Calculated properties

According to transition-state theory on rev-vdW-DF2//r2SCAN+rVV10, the etch step (*Si)2(*SiH)SiH + NF2(g) → (*Si)2(*SiH)Si• + NHF2(g) (NF2• taking H) on H-Si(100) surface (2×1, 1 H on each dimer atom) (1.18 nm² cell) (remark: r2SCAN+rVV10 missed its lab check on barriers; semilocal DFT tends to lower or remove radicals' barriers) has a log₁₀[r(1 Torr, 25 °C)/s⁻¹] for reaction from the gas phase (r per free site) of 0.0, a log₁₀[r(1 Torr, 250 °C)/s⁻¹] for reaction from the gas phase (r per free site) of 1.1, a log₁₀[r(1 Torr, 600 °C)/s⁻¹] for reaction from the gas phase (r per free site) of 1.9 and a base-10 logarithm of the first-order rate constant in s⁻¹ for reaction of the adsorbed reactant at 25 °C of 8.3.